Calculated properties

Task: estimate the PW6B95-D3(BJ)//ωB97X-D3(BJ) result for an intermediate of the gas-phase ligand exchange Al(CH3CH(CH3)O)(CH3)2 + BH3 → AlH(CH3)2 + BH2OCH(CH3)2 (singlet, with both the old and the new bonds) (remark: not checked against measurements).
Answer: relative enthalpy at 298 K (vs. separated reactants) -160.4 kJ/mol

Q: What does PW6B95-D3(BJ)//ωB97X-D3(BJ) give for the reactant complex of the gas-phase protolysis TaCl5 + HCOOH → Ta(HCOO)Cl4 + HCl (singlet) (remark: not checked against measurements)?
A: The relative enthalpy at 298 K (vs. separated reactants) is -81.2 kJ/mol.

Q: What does PBE0-D3(BJ)//ωB97X-D3(BJ) give for the encounter complex in the gas-phase silyl-transfer reaction between RhCl(CO)₂ and Si₂Cl₆ yielding Rh(SiCl₃)(CO)₂ and SiCl₄ (singlet) (remark: not checked against measurements)?
A: The relative enthalpy at 298 K (vs. separated reactants) is -64.2 kJ/mol.

Task: estimate the r²SCAN-D4//ωB97X-D3(BJ) result for the product complex of the gas-phase silylation Cu(iPr-amd) + SiH4 → Cu(SiH3) + HiPr-amd (singlet; HiPr-amd: N,N'-diisopropylacetamidine, iPr-amd: N,N'-diisopropylacetamidinate) (remark: not checked against measurements).
Answer: relative enthalpy at 298 K (vs. separated reactants) -178.4 kJ/mol

Q: What does PBE0-D3(BJ)//ωB97X-D3(BJ) give for the product complex for the gas-phase abstraction reaction NbF₅ + CH₃ → NbF₄ + CH₃F (doublet) (remark: not checked against measurements)?
A: The relative enthalpy at 298 K (vs. separated reactants) is 15.3 kJ/mol.

Task: estimate the PBE0-D3(BJ)//ωB97X-D3(BJ) result for an intermediate of the gas-phase reaction Si(CH3)2(N(CH3)2)2 + Si(NH2)4 → Si(CH3)2(NH2)(N(CH3)2) + Si(NH2)3(N(CH3)2) (singlet, with both the old and the new bonds; second reactant: a molecular model of an amino group; surface modeled: silicon nitride) (remark: not checked against measurements).
Answer: relative enthalpy at 298 K (vs. separated reactants) 99.8 kJ/mol

Q: What does r²SCAN-D4//ωB97X-D3(BJ) give for the reactant complex of the gas-phase ligand exchange AlH(CH3)2 + SiH3N(CH3)2 → AlH(N(CH3)2)(CH3) + SiH3CH3 (singlet) (remark: not checked against measurements)?
A: The relative enthalpy at 298 K (vs. separated reactants) is -101.1 kJ/mol.

Task: estimate the PBE0-D3(BJ)//ωB97X-D3(BJ) result for the reactant complex of the gas-phase reaction Si(CH3)3(N(CH3)2) + SiH3OH → Si(CH3)3(OSiH3) + HN(CH3)2 (singlet; second reactant: a molecular model of a lone silanol, in its smallest model; surface modeled: silica) (remark: not checked against measurements).
Answer: relative enthalpy at 298 K (vs. separated reactants) -40.4 kJ/mol

Q: What does r²SCAN-D4//ωB97X-D3(BJ) give for the MoF₅···HF product complex formed by gas-phase abstraction from MoF₆ by atomic hydrogen (doublet) (remark: not checked against measurements)?
A: The relative enthalpy at 298 K (vs. separated reactants) is -181.7 kJ/mol.

Task: estimate the PBE0-D3(BJ)//ωB97X-D3(BJ) result for the initial adduct of HfCl₄ with Si(OOH)(OSiH₃)₃ in their gas-phase reaction to form Hf(OOSi(OSiH₃)₃)Cl₃ and HCl (singlet; second reactant: a molecular model of a hydroperoxide; surface modeled: silica) (remark: not checked against measurements).
Answer: relative enthalpy at 298 K (vs. separated reactants) -78.1 kJ/mol

Q: What does r²SCAN-D4//ωB97X-D3(BJ) give for the reactant complex of the gas-phase reaction CH3CH2SH + Si(OH)(OSiH3)3 → H2O + Si(OSiH3)3(SCH2CH3) (singlet; second reactant: a molecular model of a lone silanol; surface modeled: silica) (remark: not checked against measurements)?
A: The relative enthalpy at 298 K (vs. separated reactants) is -29.0 kJ/mol.

Q: What does PW6B95-D3(BJ)//ωB97X-D3(BJ) (ωB97X-V for some structures) give for the product complex of the gas-phase ligand exchange MoCl5 + AlH3 → MoHCl4 + AlH2Cl (doublet) (remark: not checked against measurements)?
A: The relative enthalpy at 298 K (vs. separated reactants) is -255.9 kJ/mol.

Task: estimate the r²SCAN-D4//ωB97X-D3(BJ) result for the product complex of the gas-phase ligand exchange TiBr4 + Al(CH3)3 → Ti(CH3)Br3 + Al(CH3)2Br (singlet) (remark: not checked against measurements).
Answer: relative enthalpy at 298 K (vs. separated reactants) -54.2 kJ/mol

Task: estimate the PW6B95-D3(BJ)//ωB97X-D3(BJ) result for the reactant complex of the gas-phase oxidative addition Ru(tmm)(CO)2 + SiH2Cl2 → RuH(SiHCl2)(tmm)(CO)2 (singlet; tmm: trimethylenemethane) (remark: not checked against measurements).
Answer: relative enthalpy at 298 K (vs. separated reactants) -59.8 kJ/mol

Task: estimate the PW6B95-D3(BJ)//ωB97X-D3(BJ) result for the reactant complex of the gas-phase silylation Al(CH3)2Cl + SiH2Cl2 → Al(SiHCl2)(CH3)2 + HCl (singlet) (remark: not checked against measurements).
Answer: relative enthalpy at 298 K (vs. separated reactants) -33.8 kJ/mol

Task: estimate the PW6B95-D3(BJ)//ωB97X-D3(BJ) result for the MoHF₄···AlH₂F product complex formed by gas-phase ligand exchange between MoF₅ and AlH₃ (doublet) (remark: not checked against measurements).
Answer: relative enthalpy at 298 K (vs. separated reactants) -267.1 kJ/mol

Q: What does r²SCAN-D4//ωB97X-D3(BJ) give for the reactant complex of the gas-phase protolysis WH2Cp2 + HI → WHCp2I + H2 (singlet) (remark: not checked against measurements)?
A: The relative enthalpy at 298 K (vs. separated reactants) is -36.6 kJ/mol.

Task: estimate the PW6B95-D3(BJ)//ωB97X-D3(BJ) result for the product complex of the gas-phase reaction CoCp2 + Si(NH2)4 → Co(NHSi(NH2)3)Cp + CpH (doublet; second reactant: a molecular model of an amino group; surface modeled: silicon nitride) (remark: not checked against measurements).
Answer: relative enthalpy at 298 K (vs. separated reactants) 62.3 kJ/mol

Task: estimate the PW6B95-D3(BJ)//ωB97X-D3(BJ) result for the reactant complex of the gas-phase ligand exchange Pt(MeCp)(CH3)3 + AlH(CH3)2 → PtH(MeCp)(CH3)2 + Al(CH3)3 (singlet) (remark: not checked against measurements).
Answer: relative enthalpy at 298 K (vs. separated reactants) -67.3 kJ/mol

Q: What does PBE0-D3(BJ)//ωB97X-D3(BJ) give for an intermediate species in the vapor-phase ligand exchange of HfF₄ with Al(CH₃)₃ producing Hf(CH₃)F₃ and Al(CH₃)₂F (singlet, with both the old and the new bonds) (remark: not checked against measurements)?
A: The relative enthalpy at 298 K (vs. separated reactants) is -90.3 kJ/mol.

Q: What does PBE0-D3(BJ)//ωB97X-D3(BJ) give for the reactant complex of the gas-phase oxidative addition Rh(C2H4)(acac) + SiH2Cl2 → RhH(SiHCl2)(C2H4)(acac) (singlet; acac: acetylacetonate) (remark: not checked against measurements)?
A: The relative enthalpy at 298 K (vs. separated reactants) is -80.9 kJ/mol.

Task: estimate the PW6B95-D3(BJ)//ωB97X-D3(BJ) result for the pre-reactive complex in the gas-phase reaction of SiCl₃(CH₂CH₂CH₃) with Si(O)(OSiH₃)₃ to give SiCl₃(CH₂CHCH₃) and Si(OH)(OSiH₃)₃ (doublet; second reactant: a molecular model of a non-bridging oxygen, which is an Si-O radical; surface modeled: silica) (remark: not checked against measurements).
Answer: relative enthalpy at 298 K (vs. separated reactants) -31.6 kJ/mol

Q: What does ωB97M-V//ωB97X-D3(BJ) give for the RuF₄···HF product complex formed by gas-phase abstraction from RuF₅ by atomic hydrogen (quintet) (remark: not checked against measurements)?
A: The relative enthalpy at 298 K (vs. separated reactants) is -368.9 kJ/mol.

Task: estimate the PW6B95-D3(BJ)//ωB97X-D3(BJ) result for the post-reaction complex of the silylation Hf(CH₃O)₄ + Si₂H₆ → Hf(CH₃O)₃(SiH₃) + SiH₃OCH₃ in the gas phase (singlet) (remark: not checked against measurements).
Answer: relative enthalpy at 298 K (vs. separated reactants) 5.9 kJ/mol